DFT results

Task: estimate the r2SCAN with a full core hole result for an O atom (neighbours Zn at 1.89 Å (which has 4 O), Ga at 1.92 Å (4 O), Ga at 2.09 Å (6 O), In at 2.18 Å (6 O)) in glassy InGaZnO4 (pristine, quenched model 6, 1 eV broadening, energies calibrated against the measured ZnO peak) (remark: such values missed their lab check; a learned potential made the glass).
Answer: O K-edge onset energy (σ = 0.25 Mb) 532.93 eV, normalized first moment of the O K-edge XAS spectrum over 528–548 eV 538.76 eV, energy of the 1st of 4 peaks in the oxygen K-edge X-ray absorption spectrum 534.9 eV, O K-edge absorption peak energy (2nd of 4 peaks) 538.6 eV, O K-edge XANES peak position (peak 3 of 4) 541.1 eV and position of the 4th of 4 absorption peaks at the O K edge 546.4 eV